aqueous conversion of [Cu(C3H3NS)(H2O)5]²⁺ (octahedral, doublet, ligand bound by 1 ring N) to [Cu(C3H3NS)(H2O)4]²⁺ (square pyramidal, doublet, ligand bound by 1 ring N), balanced by liquid water; ligand, in any protonation state: thiazole
functional: ωB97M-V/SMD//B3LYP-D4 with 12 explicit outer waters and a learned potential's vibrations
remark: not checked against measurements; unsure by about 10 kJ/mol
ΔG⦵ at 25 °C: 1.0 kJ mol⁻¹

gaseous Sn(NMe2)3
functional: ωB97M-V//PBE0-D3(BJ)
spin multiplicity 2S+1 of the electronic ground state: 2

magnesium- and hafnium-codoped wurtzite GaN, with 25% and 25% of cation sites occupied, respectively, zero external stress, random alloy modelled by one Ga24Mg12Hf12N48 SQS, no domain walls
functional: r²SCAN+rVV10
remark: this method missed its lab check
piezoelectric charge coefficient (d33): 26.6 pm/V
piezoelectric charge coefficient (d31): -9.2 pm/V
piezoelectric charge coefficient (d15): -3.3 pm/V
thin-film piezoelectric coefficient d33,f along c, substrate-clamped: 14.38 pm/V

gaseous Mo(CO)5(PH3), name: pentacarbonyl(phosphine)molybdenum
functional: ωB97M-V//ωB97X-D3(BJ)
energy of the optimised cation relative to the vertically ionised molecule: -0.36 eV

Al2O3, recoiling Al atom, corundum structure, bonded to 6 O, 190-atom cell at 0 K, kicked along [1 -0.12 -0.88 -0.05], 38° from pointing at a bonded neighbour, on a line that passes 0.8 Å from the Al atom 2.7 Å ahead
functional: r²SCAN molecular dynamics
remark: this method missed its lab check in oxides; from the kinematics of one head-on collision with a free atom
E_min of Xe ions to transfer Ed (any surviving defect): 137 eV
minimum incident electron energy to transfer the threshold displacement energy (any surviving defect): 600 keV

amorphous HfO2 film surface with an areal OH density of 6.7/nm², reaction Ru(tmm)(CO)3 → Ru(tmm)(CO)2* + CO (Ru(tmm)(CO)3 = tricarbonyl(trimethylenemethane)ruthenium) at a full inhibitor layer of acetylacetone (enol) (bound by Hacac + OH* → C5H7O2* + H2O; 3.3 per nm²), less one molecule per cell,, 1.19 nm² supercell, gas pressure 10 Pa
functional: transition-state theory on rev-vdW-DF2//r²SCAN+rVV10
remark: not checked against measurements; from a constrained structure, not a true saddle; one patch of a glass that a learned potential made; with estimated vibrations
log10 k_fwd (k_fwd in s⁻¹, adsorbed reactant) at 250 °C: -10.3

amorphous In-Ga-Zn oxide (In:Ga:Zn = 2:1:1), Ga atom (with a share of the trapped electrons; neighbours O at 1.89, 1.93, 2.01 and 2.31 Å; nearest metal Zn at 2.73 Å; 1.78 Å from the defect) at an O vacancy (charge 0; the missing O was bonded to 1 In, 1 Ga and 2 Zn; nearest metals In at 1.5 Å, Ga at 1.8 Å, Zn at 1.8 Å, Zn at 2.8 Å and Ga at 3.7 Å)
functional: HSE06 on r²SCAN geometries
remark: such values missed their lab check; a learned potential made the glass
C_Q (e²qQ/h) of ⁷¹Ga: 19.3 MHz
quadrupole asymmetry parameter η: 0.63

clean (0001) facet of Ru, reaction [C2H5S]* + Hf(NMe2)4 → NMe2* + [C2H5S]Hf(NMe2)3 (Hf(NMe2)4 = tetrakis(dimethylamido)hafnium) at a full inhibitor layer of ethanethiol (bound by EtSH → C2H5S* + ½ H2; 6.3 per nm²), supercell area of 1.57 nm²
functional: r²SCAN+rVV10
remark: not checked against measurements; an inhibitor lifts off the surface, over an unknown barrier; from a constrained structure, not a true saddle
apparent barrier (transition state vs. separated reactants): 4.13 eV
transition-state energy relative to the adsorbed state: 4.82 eV

bare Cu(111), reaction IMe → C5H7N2* + H* (by C-H scission; IMe = 1,3-dimethylimidazol-2-ylidene), 0.88 nm² cell
functional: r²SCAN+rVV10
remark: not checked against measurements
ΔEr for forming the adsorbed products from the non-interacting reactants: -1.54 eV

CH2NH(ads) → CH2N(ads) + H(ads) on the Mo(321) surface
functional: harmonic transition-state theory on optB88-vdW//rev-vdW-DF2
remark: the same calculation in rev-vdW-DF2 missed its lab check on barriers
log10(kf/s⁻¹) at 200 °C: 4.4
log10(kf/s⁻¹) at 300 °C: 5.9
log10(kf/s⁻¹) at 400 °C: 7.0
log10 of the reverse reaction rate per site in s⁻¹ at unit coverages and 300 °C: -2.4
log10 of the fraction of gas-phase collisions with the surface that lead to reaction at 300 °C: 0.0

dissociation of adsorbed CH2OH into HCHO* and H* on Si-terminated t-MoSi2(112) (tetragonal)
functional: rev-vdW-DF2
transition-state O–H bond length for the bond being broken: 1.29 angstrom
TS imaginary mode frequency with a frozen slab (absolute value): 1238 cm-1
Q_ads^TS (Bader, net): -1.07 e
ΔE_ZPE‡ for the forward reaction: -0.16 eV

β-Ga2O3, directionally averaged
functional: r²SCAN + Boltzmann transport (3- and 4-phonon scattering)
remark: not checked against measurements
κL (300 K, isotopically pure): 18.9 W/mK